## gaseous W(CO)2(NO), name: dicarbonyl(nitrosyl)tungsten
ωB97X-D3(BJ) results
highest Hirshfeld spin population among the CO ligands: 0.17
Hirshfeld spin population on the nitrosyl ligand: 0.41

## hydroxylated (0001) surface of α-Al₂O₃ at a bridging OH coverage of 15.3 nm⁻², band of the bend of OH bonded to two Al (mixed with the bend of CH bonded to two C and Hf; the 2nd highest in wavenumber of 4 such; 2 modes per cell) at the reacting site after the step O-H* + Hf(MeCp)2Me(OMe) → O-Hf(MeCp)2(OMe)* + CH4, simulation cell of 1.4 nm²
DFT-PBEsol results
remark: such values missed their lab check in r2SCAN+rVV10; the product may have lower forms
intensity-weighted band centre (harmonic): 866 cm⁻¹

## the gas-phase dissociative electron attachment e⁻ + SiCl2Br2 → SiCl2Br + Br⁻
ωB97M-V//ωB97X-D3(BJ) results
remark: not checked against measurements
reaction threshold energy from thermochemistry at 0 K: 0.62 eV

## Th2S3-type titanium(III) oxide
rev-vdW-DF2 results
maximum phonon frequency without LO-TO splitting: 682 cm⁻¹
zero-point vibrational energy: 0.076 eV/atom
lattice vibrational entropy at T = 298 K per mol of formula units: 68.1 J/(mol K)

## gas-phase dissociative ionization e⁻ + CF2=CFCH=CH2 → C2F3⁺ + C2H3 + 2 e⁻, parent molecule: 1,1,2-trifluoro-1,3-butadiene
r2SCAN-D4//ωB97X-D3(BJ) results
remark: a ground state's spin is unsure
reaction threshold energy from thermochemistry at 0 K: 14.77 eV

## SiO adsorbed on the Al/Ni-terminated NiAl(110) surface
detailed balance with unit sticking on r2SCAN+rVV10//rev-vdW-DF2 results
remark: the same calculation in rev-vdW-DF2 missed its lab check on binding energies
log10 k_des (s⁻¹) at 200 °C: -11.0
log10 k_des (s⁻¹) at 300 °C: -6.3
log10 k_des (s⁻¹) at 400 °C: -3.0

## clean RuAl(110), Si atom (in SiH; bonded to H, and to 2 Ru of the surface) of reacted SiH2I2 (split into SiH (on Ru), H (on Ru), I (on Ru) and I (on Al and Ru)), θ = 1.00 nm⁻²
r2SCAN on r2SCAN+rVV10 geometries results
remark: other products may be lower
atoms-in-molecules (AIM) charge on Si in the ground state: 1.20 e
Bader charge on Si in the core-hole state, including the charge of the hole: 0.02 e
Bader electrons gained by the adsorbate upon core-hole creation (overestimates the charge transfer): 1.82

## (2×1) reconstruction of clean Si(001), band of the Si-H stretch of SiH bonded to two Cl and Si (one mode per cell) at the reacting site after the step SiH2Cl2(g) → SiHCl2* + H* (at the two atoms of one dimer (bare Si and bare Si)), simulation cell of 2.4 nm²
rev-vdW-DF2 results
remark: the product may have lower forms
avg. bond length (stretching bonds): 1.495 Å

## AlB2-type LuB2 [P6/mmm], r2SCAN structure
LAK + Boltzmann transport with a constant mean free path results
remark: not checked against measurements
transverse ordinary magnetoresistance Δρ/ρ0 (three-axis mean, B × mean free path = 100 T·nm): 0.31 %
transverse ordinary magnetoresistance Δρ/ρ0 (three-axis mean, B × mean free path = 1000 T·nm): 17 %
ordinary (orbital) longitudinal magnetoresistance averaged over three axes at a field–mean-free-path product of 100 T nm: 0.095 %
ordinary (orbital) longitudinal magnetoresistance averaged over three axes at a field–mean-free-path product of 1000 T nm: 6.2 %

## one added water molecule (whole or as two hydroxyls) in amorphous In-Zn oxide (In:Zn = 2:1), at a site beside a void where it rests at charge 0 as two hydroxyls, with O bonded to In at 2.19 Å, In at 2.22 Å, In at 2.29 Å, and O bonded to In at 2.14 Å, In at 2.22 Å, In at 2.50 Å, Fermi level at the conduction band minimum, against water vapour
DD-PBE0 results
remark: a learned potential made the glass; not checked against measurements, and a related check on crystals missed; without dispersion; one site in one model
energy required to form the defect in charge state 0: -0.64 eV

## gaseous Ru(CO)4, name: tetracarbonylruthenium
binary-encounter-Bethe (BEB) theory on Hartree-Fock orbitals with an ωB97M-V threshold results
remark: not checked against measurements; Hartree-Fock's electronic state may differ from DFT's
maximum total EI cross section: 15.3 Å²
electron energy at the ionization cross section maximum: 92 eV

## Cd(H₂O)₇²⁺ + F⁻ = CdF(H₂O)₅⁺ + 2 H₂O (aqueous)
DLPNO-CCSD(T)/CBS//B3LYP-D4 plus ωB97M-V/SMD solvation with no outer waters results
remark: the same calculation in ωB97M-V/SMD missed its lab check; the method's mean absolute error on like measurements is 9.5 log units
log K for binding at 25 °C: 15.3

## the reaction SiICH3* → CH3* + SiI* on Si-terminated Mo3Si(110)
harmonic transition-state theory on rev-vdW-DF2 results
remark: this method missed its lab check on barriers
200 °C forward rate constant, log10(k/s⁻¹): -1.7
300 °C forward rate constant, log10(k/s⁻¹): 0.8
400 °C forward rate constant, log10(k/s⁻¹): 2.6
log₁₀(k_−1/s⁻¹), reverse step, per site with θ = 1 for each reacting adsorbate, T = 300 °C: 3.6

## w-aluminum nitride, Geᵢ diffusion, path: the lowest for long-range travel within one plane, charge 0
DFT-HSE06 results
remark: a rival form or path lies close; not checked against measurements
ΔP_min, lowest principal value of the transition-state elastic dipole tensor less the orientational average of the ground-state one (P > 0 for expansion): -15.6 eV
ΔP2 (ΔP1 ≤ ΔP2 ≤ ΔP3), principal values of the saddle-point elastic dipole minus the orientation-averaged ground-state dipole, positive = expansive: -1.3 eV
ΔP_max, largest principal elastic dipole of the transition state after subtracting the orientation-averaged ground-state dipole (positive for dilatation of the crystal): 15.5 eV

## the reaction Ni(EtCp)* + O* → Ni* + cyclo[C(CH2CH3)(O)CHCHCHCH]* on Ni(111)
harmonic transition-state theory on RPBE//rev-vdW-DF2 results
remark: close to its periodic image, so may depend on the cell's size; DFT didn't follow the whole path
log₁₀(k1/s⁻¹), forward step, per site with θ = 1 for each adsorbed reactant, T = 200 °C: -16.0
log₁₀(k1/s⁻¹), forward step, per site with θ = 1 for each adsorbed reactant, T = 300 °C: -11.1
log₁₀(k1/s⁻¹), forward step, per site with θ = 1 for each adsorbed reactant, T = 400 °C: -7.6
log₁₀(k_−1/s⁻¹), reverse step, per site with θ = 1 for each reacting adsorbate, T = 300 °C: 5.6

## N_O defect in a-In-Ga-Zn-O with a cation ratio of In:Ga:Zn = 5:1:6, parent site O, CN = 3: Ga (1.82 Å), Zn (1.85 Å), In (2.06 Å)
DFT-HSE06 results
remark: a learned potential made the glass; not checked against measurements, and a related check on crystals missed; a single hole may be bound too weakly; one site in one model
Ec − ε(+/0): 0.35 eV
Ec − ε(0/−): 0.56 eV
ε(+/0) − Ev: 1.62 eV
ε(0/−) − Ev: 1.42 eV

## gas-phase dissociative electron attachment e⁻ + AlMe2Cl → AlMe2 + Cl⁻
ωB97M-V//ωB97X-D3(BJ) results
remark: not checked against measurements
reaction threshold energy from thermochemistry at 0 K: 1.78 eV

## O₂* → 2 O* on the Si-terminated (112) surface of tetragonal MoSi₂ with 12.1 preadsorbed O atoms per nm², A = 1.24 nm²
harmonic transition-state theory on RPBE//rev-vdW-DF2 results
remark: the layer has a lower arrangement that the search missed; the surface itself rearranges; the layer rearranges into a higher form than its reference, and a lower one may exist; may include a further rebuilding of the surface; the path may rise further; any barrier to entering the layer is left out; only an estimate, as no saddle converged
common logarithm of the reaction probability per surface collision from the gas phase at 300 °C, layer blocking not included: 0.0

## pristine W(110), reaction MeSH → SMe* + H* (by S-H scission; MeSH = methanethiol), 1.13 nm² supercell, gas pressure 10 Pa
transition-state theory on r2SCAN+rVV10 results
remark: this method missed its lab check on sticking probabilities; an upper limit; no saddle was found
log10 of the site-normalized net reaction rate in s⁻¹ at 150 °C, with competing channels neglected: 4.6
log10 of the site-normalized net reaction rate in s⁻¹ at 250 °C, with competing channels neglected: 4.5
log10 of the site-normalized net reaction rate in s⁻¹ at 350 °C, with competing channels neglected: 4.5
log10 of the site-normalized net reaction rate in s⁻¹ at 450 °C, with competing channels neglected: 4.5

## gas-phase dissociation HfEt(NMe2)⁺ (rearranged) → HfEt + NMe2⁺
ωB97M-V//ωB97X-D3(BJ) results
remark: not checked against measurements; a ground state's spin is unsure; the ion is taken intact, though it has a lower isomer
fragmentation energy at 0 K: 6.84 eV

## TiNiSi-type LaPtSn [Pnma], r2SCAN structure, axes b < a < c
r2SCAN + Boltzmann transport with a constant mean free path results
remark: not checked against measurements
transverse ordinary magnetoresistance Δρ/ρ0 (three-axis mean, B × mean free path = 100 T·nm): 2.4 %
transverse ordinary magnetoresistance Δρ/ρ0 (three-axis mean, B × mean free path = 1000 T·nm): 51 %
ordinary (orbital) longitudinal magnetoresistance averaged over three axes at a field–mean-free-path product of 100 T nm: 1.2 %
ordinary (orbital) longitudinal magnetoresistance averaged over three axes at a field–mean-free-path product of 1000 T nm: 22 %

## a-HfO₂ with an OH site density of 6.7 sites/nm², H2O adsorbed on a full inhibitor layer of benzenethiol (bound by PhSH + OH* → C6H5S* + H2O; 4.2 per nm²), supercell area of 1.19 nm²
r2SCAN+rVV10 results
remark: one patch of a glass that a learned potential made
shortest O–Hf distance between the molecule and the surface (O in the molecule, Hf in the surface): 2.37 Å
shortest H–O distance between the molecule and the surface (H in the molecule, O in the surface): 1.98 Å
shortest H–S distance between the molecule and the surface (H in the molecule, S in the surface): 2.39 Å
net Bader charge of the adsorbed molecule: -0.01 e

## gaseous O2CH, name: the neutral radical of the formato ligand
r2SCAN-D4//ωB97X-D3(BJ) results
remark: not checked against measurements
ionization energy without geometry relaxation: 11.87 eV
IE_ad (rearranged cation structure): 7.80 eV
vertical electron affinity (VEA): 2.91 eV
anion vertical detachment energy: 3.43 eV

## (0001) surface of GaN, three quarters of its topmost gallium atoms capped by OH and the remainder by H₂O, following adsorption of 5.7 HF per square nanometer, cell area 1.05 nm²
r2SCAN+rVV10 results
remark: a rebuilt layer, which a real surface needn't reach; the polar slab has an unscreened field; the starting surface has a lower form
average Bader charge before modification on lifted surface N bonded to 1 added H: -1.65 e
post-modification mean Bader charge, lifted surface N bonded to 1 added H: -1.32 e
mean d(N–Ga) of intact back bonds before modification (lifted surface N bearing 1 added H): 1.947 Å
mean bond length after surface treatment for the retained back bonds to gallium of a lifted surface nitrogen atom binding 1 added H: 1.953 Å